Computed values

InGaZnO4 (amorphous, low density, 5.53 g/cm³), O atom (neighbours Ga at 1.82 Å (which has 4 O), Ga at 1.89 Å (3 O), In at 2.06 Å (5 O); 3.01 Å from the defect) at an O vacancy (charge 0; the missing O was bonded to 2 In, 1 Ga and 1 Zn; nearest metals Ga at 1.4 Å, Zn at 1.6 Å, In at 2.5 Å, In at 2.9 Å and Ga at 3.1 Å), 1 eV smearing, energy calibration from the experimental ZnO peak position
functional: LAK with a full core hole on r2SCAN geometries
remark: such values missed their lab check; a learned potential made the glass
O K-edge absorption threshold (taken at a cross-section of 0.25 Mb): 532.29 eV
O K-edge XAS centroid (528–548 eV): 538.59 eV
photon energy hν of the single maximum in the O K-edge photoabsorption cross-section: 535.0 eV

clean GaN(0001) 2x2, Ga adatom model, reaction N2H4(g) → NH2* + NH2* (dissociative adsorption; NH2 goes to the Ga rest atom and NH2 to the Ga adatom) at an adatom and the nearest rest atom (bare Ga and bare Ga), 1.05 nm² slab cell
functional: transition-state theory on RPBE//r2SCAN+rVV10
remark: r2SCAN+rVV10 missed its lab check on barriers
lg(r/s⁻¹) per free surface site, gas → TS, 1 Torr, 700 °C: 1.0
lg(r/s⁻¹) per free surface site, gas → TS, 1 Torr, 900 °C: 1.2
lg(r/s⁻¹) per free surface site, gas → TS, 1 Torr, 1100 °C: 1.4
log10(k/s⁻¹) from the adsorbed state at 700 °C: 8.3
log10(k/s⁻¹) from the adsorbed state at 900 °C: 9.2
log10(k/s⁻¹) from the adsorbed state at 1100 °C: 9.9

rutile SnO2 (space group P42/mnm, #136), substitutional Ca on the Sn site (Ca_Sn), defects of charge -2 at 1×10²⁰ cm⁻³, no scattering by free electrons or holes, mean over crystal directions
functional: HSE06 (partly with r2SCAN force constants) + T-matrix and Boltzmann transport
remark: the same calculation in r2SCAN missed its lab check on dopants that give free carriers; the defect's scattering is probably a little low
phonon thermal conductivity degradation (T = 300 K): 20 %
increase in thermal resistivity at 300 K: 5.1 m K/kW

4H-SiC, Ta interstitial defect (Ta_i), spin magnetic moments of 1 and 0 μB in charge states +2 and +1, respectively
functional: HISS
configuration coordinate displacement ΔQ for the +2/+1 transition: 1.42 amu^½ Å
maximum atomic displacement between charge states +2 and +1: 0.09 angstrom

O at an interstitial site in a stack of orthorhombic Hf0.5Zr0.5O2 between two W(001) contacts, 1.9 angstrom from the electrode's outer atomic plane at interface no. 1, 7.5×10¹³ per square centimetre
functional: r²SCAN
remark: one site in one model; only its sign was checked against measurements
shift in electron barrier height (positive if the EWF increases): -0.04 eV

isolated neutral Sc–Lu diatomic system, lowest-energy electronic solution found, classical scattering integral over the repulsive part of the pair potential, Lu impact on Sc at rest, energy as E_lab
functional: scalar-relativistic r2SCAN
remark: not checked against measurements
nuclear stopping cross section per target atom at a projectile energy of 489 eV: 651 eV Å²
nuclear stopping cross section per target atom at a projectile energy of 1468 eV: 1230 eV Å²
nuclear stopping cross section per target atom at a projectile energy of 4892 eV: 2270 eV Å²
nuclear stopping cross section per target atom at a projectile energy of 14676 eV: 3600 eV Å²

TiSi (space group Pnma, #62), B at a vacancy trap on the Si sublattice
functional: RPBE on rescaled r2SCAN geometries
remark: not checked against measurements
log₁₀(N_vac/N_host) for a trapped B fraction of 0.5 at T = 100 °C: -46.1
log₁₀(N_vac/N_host) for a trapped B fraction of 0.5 at T = 400 °C: -25.9
log₁₀(N_vac/N_host) for a trapped B fraction of 0.5 at T = 800 °C: -16.5

the gas-phase reaction AlBr3(C2H4) → AlBr3 + C2H4
functional: a collision-limit estimate on CCSD(T)//PBE0-D3(BJ)
remark: not checked against measurements; at the collision or kT/h limit
upper bound on log10(k∞/s⁻¹) at 400 °C: 13.1

Ga-terminated GaAs(001)/Al2O3 heterostructure, Al atom (bonded to 6 O at 1.80 to 2.19 Å; 2.0 Å into the amorphous Al2O3 from the interface) in a stack
functional: HSE06
remark: one small model of the interface
IAO atomic charge of aluminum in the electronic ground state: 1.27 e

reaction HF* → F* + H* on N-terminated ε-TaN(10-11)
functional: optB88-vdW//rev-vdW-DF2
remark: the same calculation in rev-vdW-DF2 missed its lab check; no saddle, as the path falls straight to the products; a reactant or product has no intact minimum
peak energy of the proposed reaction pathway with respect to the gaseous reactant: -0.81 eV

bare Cu(111), reaction [C4H9S]* + RuCp2 → C5H5* + [C4H9S]Ru(C5H5) (RuCp2 = bis(cyclopentadienyl)ruthenium) at a full inhibitor layer of butanethiol (bound by BuSH → C4H9S* + ½ H2; 6.1 per nm²), less one molecule per cell,, 1.48 nm² cell, gas at 10 Pa
functional: transition-state theory on rev-vdW-DF2//r2SCAN+rVV10
remark: not checked against measurements; from a constrained structure, not a true saddle; the products lie above the transition state; the top may be a constrained point on the way into the layer; with estimated vibrations
log10 of the site-normalized net reaction rate in s⁻¹ at 150 °C, with competing channels neglected: -27.2
log10 of the site-normalized net reaction rate in s⁻¹ at 250 °C, with competing channels neglected: -21.9
log10 of the site-normalized net reaction rate in s⁻¹ at 350 °C, with competing channels neglected: -18.3

isolated neutral Be–Kr diatomic system, lowest state found, referenced to the free atoms
functional: scalar-relativistic r2SCAN
remark: not checked against measurements
interatomic potential energy U(r) at r = 0.8 Å: 89.70 eV
interatomic potential energy U(r) at r = 0.9 Å: 61.10 eV
interatomic potential energy U(r) at r = 1 Å: 41.64 eV
interatomic potential energy U(r) at r = 1.1 Å: 28.28 eV
interatomic potential energy U(r) at r = 1.2 Å: 19.21 eV
interatomic potential energy U(r) at r = 1.3 Å: 13.14 eV

pristine Co(0001), Mo atom (in C5MoO5; bonded to 5 C and O, and to 2 Co of the surface) of reacted Mo(CO)6 (split into C5MoO5 (on Co) and CO (on Co)), surface coverage 1.19 nm⁻²
functional: RPBE ΔSCF on r2SCAN+rVV10 geometries
remark: its lab check passed, but had no case like this; its calibration, in a metal, may not carry over; other products may be lower; less sure for a transition metal in a compound
Fermi-referenced Mo 3d5/2 XPS binding energy calibrated to a single measured peak: 227.79 eV

polar orthorhombic (Pca21) HfO2 with Ba on 3.12% of the cation sites and compensating vacancies on 1.56% of the O sites, (111) film at -1% biaxial strain, one quasi-random Hf31BaO63 cell, lowest unconstrained path found for polarization reversal in 32 formula units
functional: r²SCAN
remark: not checked against measurements
ferroelectric switching barrier: 39.4 meV per formula unit

periclase (MgO), Mg monovacancy (V_Mg), ground-state structure at each charge state q
functional: HSE06
remark: the supercell may bias an open shell's anisotropy; not checked against measurements
lowest principal value of the elastic dipole tensor for q = -1, E_F = E_VBM (positive = expansive): 1.9 eV
second-largest principal value of the elastic dipole tensor P_ij at q = -1 with the Fermi level at the valence band edge (positive sign for expansion): 3.6 eV
largest elastic dipole eigenvalue at charge -1, Fermi energy at the valence-band maximum (positive if the lattice expands): 3.6 eV

otherwise Cl-covered Ge(001)-2×1, reaction SiH2Cl2(g) → SiH2Cl* + Cl* (dissociative adsorption) at the two atoms of one dimer (bare Ge and bare Ge), 2.56 nm² cell
functional: transition-state theory on rev-vdW-DF2//r2SCAN+rVV10
remark: r2SCAN+rVV10 missed its lab check on barriers
lg(r/s⁻¹) per free surface site, gas → TS, 1 Torr, 300 °C: -0.2
lg(r/s⁻¹) per free surface site, gas → TS, 1 Torr, 400 °C: 0.0
lg(r/s⁻¹) per free surface site, gas → TS, 1 Torr, 500 °C: 0.1
log10(k/s⁻¹) from the adsorbed state at 300 °C: 5.8
log10(k/s⁻¹) from the adsorbed state at 400 °C: 6.7
log10(k/s⁻¹) from the adsorbed state at 500 °C: 7.4

the reaction Mo(NH3)Cl2* → MoCl2* + NH3* on Mo/N-terminated β-Mo2N(001)
functional: harmonic transition-state theory on rev-vdW-DF2
remark: this method missed its lab check on barriers
lg(k_fwd/s⁻¹) at 200 °C: 4.7
lg(k_fwd/s⁻¹) at 300 °C: 6.3
lg(k_fwd/s⁻¹) at 400 °C: 7.4

beta-Si3N4, nitrogen–silicon divacancy (V_N–V_Si), charge +1, spin 1, on the N site with 3 Si at a mean 1.73 Å, about C1 symmetry, nucleus: N with 2 Si at 1.69 to 1.70 Å, with the most spin
functional: HSE06
smallest-magnitude principal value of the ¹⁴N hyperfine tensor: 1.52 MHz
¹⁴N HFC principal value A_ii (second largest in magnitude): 3.83 MHz
A(¹⁴N) principal value (largest in magnitude): 56.7 MHz
core spin-polarisation contribution to the ¹⁴N Fermi contact term: -18.5 MHz

TiSi2 (space group Fddd), (111) surface, outer planes as cut: Si/Si/Si/Si at depths of 0.0/0.9/1.2/2.2 Å, axes: 4.8 × 8.3 × 8.5 Å
functional: rev-vdW-DF2
remark: not checked against measurements
workfunction: 4.66 eV
lab value: TiSi2 (Fddd): work function = 3.95 eV

cyclo[C(C(C)(CH))CCC(CH3)(O)CHCH]_ad + O_ad → cyclo[C(C(C)2)CCC(CH3)(O)CHCH]_ad + OH_ad on the (10-11) surface of Ru
functional: optB88-vdW//rev-vdW-DF2
remark: not checked against measurements
ΔE of reaction with adsorbates at infinite separation: 0.84 eV

a-InGaO (In:Ga = 3:1), Ga atom (bonded to 5 O; 3.25 Å from the defect) at interstitial H (charge -1; as a hydroxyl; nearest metals In at 2.6 Å, In at 2.7 Å, In at 2.8 Å, In at 2.9 Å and In at 3.1 Å)
functional: r²SCAN
remark: such values missed their lab check; a learned potential made the glass; it may ionize in a larger cell; metals trap two of the electrons, and in HSE06 such forms are almost never as stable as charge +1
gallium-71 quadrupolar coupling C_Q: 6.7 MHz
asymmetry η_Q of the quadrupole coupling tensor: 0.34

interstitial In atom in normal-density a-SiO2 generated by bond switching, for q = 0, averaged over cells with only the lowest-energy site of each counted
functional: r²SCAN
remark: this method missed its lab check; the glass is a bond-switching model
first-neighbour distance of the In atom: 3.02 angstrom

methylated a-SiO2 (SiOCH model) with 2.8 Si-CH3 and 1.4 OH per nm², bis(2,4-dimethylpentadienyl)ruthenium adsorbed, A = 1.45 nm², P = 10 Pa
functional: transition-state theory on r2SCAN+rVV10
remark: not checked against measurements; one patch of a glass that a learned potential made; the slab may have a lower form
log₁₀ of the equilibrium fractional surface coverage of the undissociated molecule at 250 °C, reactions excluded: -6.3

CuAl2 (space group I4/mcm, #140), freestanding [110]-oriented nanowire, 1.48 nm in diameter,, Al68Cu34 per period, 102 atoms in total
functional: PBEsol on rescaled r2SCAN geometries
density of states at the Fermi level: 0.444 states/(eV atom)